Simulation summary

DFT-HSE06 run on CoNi4Fe3 (I4/mmm), on the lattice of CoPt4Fe3 finished: largest spin moment on one atom = 3.662 μB